crystal & symmetry & system & method & remark & result \\
\hline
amorphous indium gallium zinc oxide with an atomic ratio of In:Ga:Zn = 1:2:1 & - & In atom (bonded to 6 O; 2.94 Å from the defect) at an O vacancy (charge 0; the missing O was bonded to 1 In and 2 Ga; nearest metals Ga at 1.5 Å, Ga at 1.8 Å, In at 2.9 Å, In at 2.9 Å and Zn at 3.2 Å) & LAK on r²SCAN geometries & such values missed their lab check, which had only other elements; a learned potential made the glass & quadrupole coupling C_Q of ¹¹⁵In 203 MHz \\
silicon & - & selenium–boron complex (Se$_{Si}$–B$_{Si}$), charge 0, spin 1/2, about Cs symmetry, nucleus: Si with 4 Si at 2.36 Å, 8.07 Å from the atom with the most spin, mean of 2 alike & r²SCAN on HSE06 geometries & probably depends on the cell's size; the isotropic part lacks core polarization & isotropic ²⁹Si hyperfine coupling a -13.3 MHz; axial ²⁹Si hyperfine coupling b (A∥ = a + 2b) -0.37 MHz \\
clean Si(001)-2×1 at an in-plane strain of +3.0% & - & neutral Sn atom on Si's site, slab model with a 2.51 nm² lateral cell & RPBE//r²SCAN+rVV10 & r2SCAN+rVV10 missed its lab check & segregation energy from the ninth atomic layer to the top atomic layer (negative if favourable) -0.96 eV; segregation energy from the ninth atomic layer to the second atomic layer (negative if favourable) -0.33 eV; segregation energy from the ninth atomic layer to the third atomic layer (between the dimer rows) (negative if favourable) -0.38 eV; segregation energy from the ninth atomic layer to the third atomic layer (under a dimer row) (negative if favourable) -0.09 eV; segregation energy from the ninth atomic layer to the fourth atomic layer (between the dimer rows) (negative if favourable) -0.26 eV; segregation energy from the ninth atomic layer to the fourth atomic layer (under a dimer row) (negative if favourable) 0.12 eV \\
hydroxylated w-ZnO(0001) with a bridging OH coverage of 5.6 nm⁻² & - & C atom (in C4H9O; bonded to O and 3 C) of the adsorbed product of the step OH* + tBuOH → OtBu* + H2O, 0.92 nm⁻² coverage & r²SCAN ΔSCF on r²SCAN+rVV10 geometries & the slab has an unscreened polarization field; the slab's own field lowers the top's lines by roughly 0.2 eV against the substrate's; the product may have lower forms & core-level C 1s binding energy (from the vacuum level of the adsorbate-free surface, calibrated to one measured line) 289.98 eV \\
Ti-doped t-Hf$_{0.75}$Zr$_{0.25}$O$_{2}$ (P42/nmc, 3.12% Ti on cation sites) & - & relaxed lattice parameters and positions (zero stress), one Hf$_{23}$Zr$_{8}$TiO$_{64}$ SQS, no configurational averaging & HSE06 & not checked against measurements & mean optical permittivity 4.56 \\
gaseous SnCl3(NCO) & - & name: trichloro(isocyanato)tin & binary-encounter-Bethe (BEB) theory on G0W0 levels//ωB97X-D3(BJ) & not checked against measurements & total electron-impact ionization cross section at 100 eV 16.7 Å²; total electron-impact ionization cross section at 200 eV 13.2 Å²; total electron-impact ionization cross section at 500 eV 7.71 Å²; total electron-impact ionization cross section at 1000 eV 4.66 Å² \\
aqueous conversion of [Ca(C2H7O7P2)(H2O)5]⁺ (distorted pentagonal bipyramidal, singlet, ligand bound by 2 phosphoryl O, protonated at alcohol O and phosphoryl O ×3) to [Ca(C2H7O7P2)(H2O)6]⁺ (capped trigonal prismatic, singlet, ligand bound by 1 phosphoryl O, protonated at alcohol O and phosphoryl O ×3) & - & balanced by liquid water; ligand, in any protonation state: 1-hydroxyethane-1,1-diphosphonate & ωB97M-V/SMD//B3LYP-D4 with no outer waters & not checked against measurements & standard Gibbs energy change at 25 °C 13.7 kJ/mol \\
orthorhombic titanium disilicide & Fddd, no. 70 & freestanding 1.24-nm-thick (111)-oriented thin film, a < b < c setting, 20 atomic layers, Si-terminated on both faces with the cut 0.28 Å above the next Si layer, ordered H adlayer of 4.4 atoms/nm² on the top face, 300 K, current along [10$\bar{1}$] & RPBE on rescaled r²SCAN geometries & not checked against measurements & ballistic conductance per width 5.49 G₀/nm; ballistic conductance per cross-sectional area 0.339 ×10¹⁵ S/m²; ratio to the bulk's ballistic conductance per area 0.590; ratio to the bulk's conductivity (at the same constant relaxation time) 0.308 \\
monoclinic Al$_{7}$BN$_{8}$ & Cm, no. 8 & manganese-for-aluminum substitution (Mn$_{Al}$), ordered-alloy cell, site 4b, N coordination number 4, mean interatomic distance to these N atoms 1.90 Å & HSE06 & this method missed its lab check on levels & emission width at 300 K (electron capture at charge 0) 0.68 eV \\
beta-silicon nitride & P6$_{3}$/m, no. 176 & germanium–carbon complex (Ge$_{Si}$–C$_{Si}$), charge -1, spin 1/2, about C1 symmetry, nucleus: N with 2 Si at 1.63 Å, 2.45 Å from the atom with the most spin & PBEsol on HSE06 geometries & - & isotropic ¹⁴N hyperfine coupling a 16.1 MHz; axial ¹⁴N hyperfine coupling b (A∥ = a + 2b) 1.53 MHz; quadrupole coupling eQVzz/h of ¹⁴N 0.72 MHz; net spin on the atom (in its Voronoi cell) 0.038 electrons \\
amorphous indium gallium zinc oxide with an atomic ratio of In:Ga:Zn = 1:1:2 & - & Zn atom (bonded to 5 O; 3.00 Å from the defect) at interstitial H (charge -1; as H on metal; nearest metals Zn at 1.7 Å, Zn at 1.8 Å, Zn at 2.8 Å, Zn at 3.0 Å and In at 3.0 Å) & r²SCAN & such values missed their lab check; a learned potential made the glass; usually not the lowest form at this charge & quadrupole coupling C_Q of ⁶⁷Zn 15.1 MHz; field-gradient asymmetry η 0.88 \\
ScAl & Pm-3m & - & PBEsol on rescaled r²SCAN geometries & not checked against measurements & bulk ballistic conductance per area at 300 K (along [10-1]) 0.381 ×10¹⁵ S/m² \\
amorphous In-Zn oxide (In:Zn = 1:2) & - & Zn atom (bonded to 4 O; 3.60 Å from the defect) at interstitial H (charge -1; as H on metal; nearest metals Zn at 1.8 Å, In at 2.0 Å, In at 2.1 Å, Zn at 2.9 Å and Zn at 2.9 Å) & HSE06 on r²SCAN geometries & such values missed their lab check; a learned potential made the glass; usually not the lowest form at this charge; includes a lasting rearrangement of the glass & quadrupole coupling C_Q of ⁶⁷Zn 28.5 MHz \\
the gas-phase dissociation Zr(OMe)4(PH3)⁺ (in loosely held pieces) → Zr(OMe)4 + PH3⁺ & - & - & ωB97M-V//ωB97X-D3(BJ) & not checked against measurements & dissociation energy at 0 K 2.31 eV \\
V_O+NH near the interface of amorphous SiO$_{2}$ on amorphous InGaZnO$_{4}$ & - & within non-crystalline InGaZnO$_{4}$, 0.7 Å from interface no. 2 & HISS & one site in one model; not checked against measurements & binding energy (positive if bound) relative to a free NH radical (charge 0 before and after) 6.08 eV \\
isolated neutral Ta–Hg diatomic system & - & lowest-energy state found, classical scattering from the repulsive branch, as a function of c.m. collision energy & scalar-relativistic r²SCAN & not checked against measurements & momentum-transfer cross section (at 100 eV) 5.66 Å²; momentum-transfer cross section (at 300 eV) 3.73 Å²; momentum-transfer cross section (at 1000 eV) 2.23 Å²; momentum-transfer cross section (at 3000 eV) 1.31 Å² \\